DFT results

Within mBEEF, Bi substituting for Se (site 1 of 3) in Mg2Cd3Se5 (space group I-4m2) (1 in 25) is found to have a calculated largest eigenvalue gap in the neighborhood of the Fermi level of 1.238 eV and a calculated energy of the lowest unoccupied state relative to the highest occupied state of 0.000 eV.

Within DD-r2SCANH, the Na_Mg defect (site 1 of 2) in MgCsH3 (space group R-3m, #166) (dopant: Na, 16.7%) is found to have a calculated largest eigenvalue gap in the neighborhood of the Fermi level of 3.678 eV, a calculated energy of the lowest unoccupied state relative to the highest occupied state of 0.000 eV, a total magnetic moment per cell of 1 μB and a highest spin magnetic moment among all atomic sites of 0.064 μB.